Simulation summary

LaCuAl6 (P4/mmm) / PET-MAD-S 1.6 (machine-learned potential) / shear modulus (Hill average): 47.64 GPa / Young's modulus (Hill average): 119.4 GPa / elastic constant C11: 134.9 GPa / elastic constant C12: 28.81 GPa / elastic constant C13: 62.73 GPa / elastic constant C33: 163.5 GPa